First-principles data

Q: What does rMS-RPBEl give for Al2Mo3W2 (R-3m) (remark: doubtful: it includes the strain energy of another functional's geometry)?
A: The Al2W5–Al2Mo5 mixing energy (R-3m endmembers as reference) is -38.31 meV atom⁻¹.